Q: What does r²SCAN give for Cr2CAs in P63/mmc?
A: The interband imaginary permittivity ε″ at 0.5 eV is 31, the interband imaginary permittivity ε″ at 0.75 eV is 37, the interband imaginary permittivity ε″ at 1 eV is 25, the interband imaginary permittivity ε″ at 1.25 eV is 24, the interband imaginary permittivity ε″ at 1.5 eV is 23 and the interband imaginary permittivity ε″ at 2 eV is 26.

Task: estimate the r²SCAN result for Ca₂CuRh₃O₈ in Cm, #8.
Answer: ∂E_g/∂p 12.7 meV/GPa, computed dE_g/d ln V -1.47 eV, computed hydrostatic deformation potential of the lowest direct gap (dE/d ln V) -1.80 eV, logarithmic derivative of the magnetic moment with respect to volume -0.22 and modulus of hydrostatic compression 116 GPa